[r²SCAN] Fe2Pd in Fd-3m: density = 9.27 g/cm³, energy above competing phases = 65 meV/atom, cohesive energy = 4.49 eV/atom, states at Fermi level = 0.48 per eV per atom
[r²SCAN] SiO2 in I-42d: electronic permittivity by r2SCAN = 2.15 [expt.: SiO2 (phase not stated): electronic permittivity = 2.37]
[HSE06+D3] MoAs2Se in P-1: density = 6.84 g/cm³, energy above competing phases = 94 meV/atom
[r²SCAN+U] Tl2Mo3O12 in R-3: shear modulus = 9 GPa, Young's modulus = 24 GPa
[r²SCAN] ScS2 in P-1: density = 2.99 g/cm³, energy above competing phases = 71 meV/atom, cohesive energy = 5.07 eV/atom
[r²SCAN+rVV10] (01-14) CeThO4 surface in P-3m1: surface energy = 1.68 J/m²
[r²SCAN] Ta2SnC in P63/mmc: net magnetic moment = 0.00 μB per atom
[r²SCAN] Hf4TiTe4 in I4/m: volume = 23.8 Å³ per atom
[r²SCAN+rVV10] GaOF in Pmmn: shear modulus = 56 GPa, Young's modulus = 136 GPa
[a learned potential, on a structure that the potential relaxed and DFT didn't] CaSi4O9 in Ama2: volume by a learned potential, on a structure that it relaxed and DFT didn't = 13.39 Å³ per atom, formation energy by a learned potential, on a structure that it relaxed and DFT didn't = -3.191 eV per atom, energy above rivals by a learned potential, on a structure that it relaxed and DFT didn't = 79 meV per atom
[HSE06 with spin-orbit coupling where it matters, averaged at 300 K, over all directions] TlGeCl3 in P21/m: mean hole mass in HSE06 = 1.73 mₑ
[BEEF-vdW, on RPBE's structures] (111) YPd6O8 surface in Fm-3m, slab: large: adsorption energy of OH by BEEF-vdW = 0.48 eV, adsorption energy of OOH by BEEF-vdW = 3.24 eV, adsorption energy of OH less that of OOH by BEEF-vdW = -2.76 eV